H interstitial near the Si(110) interface with SiO2, 7.5 Å into the Si from interface 2, bonded to 2 Si at charge +1, bonded to 1 Si at charge -1 / HSE06 (remark: one site in one model; shallow levels aren't counted) / stable charge with the Fermi level at the VBM of Si: 1 e / stable charge with the Fermi level at the CBM of Si: -1 e
dangling bond on a Si atom bound to one O and two other Si atoms in the vicinity of the interface of HfO2-capped nitrided SiO2 on Si(001), interface 1 (SiO2 on the upper Si(001) face), 0.4 Å into the Si / TASK (remark: one site in one model; shallow levels aren't counted) / stable charge with the Fermi level at the VBM of Si: 0.00 e / stable charge with the Fermi level at the CBM of Si: -1 e
nitrogen vacancy near the Si3N4/Si(001) interface, d = 3.7 Å from interface 1 into a-Si3N4, local coordination 3 × Si / r2SCAN (remark: one site in one model; shallow levels aren't counted) / stable charge with the Fermi level at the VBM of Si: 1 e / stable charge with the Fermi level at the CBM of Si: -1 e
Si4O5N2 on Si(001), Si dangling bond (backed by three Si, a model of the Pb1 centre) near the interface, 1.1 Å into the Si from interface 2 / HISS (remark: one site in one model; shallow levels aren't counted) / stable charge with the Fermi level at the VBM of Si: 1 e / stable charge with the Fermi level at the CBM of Si: 0.00 e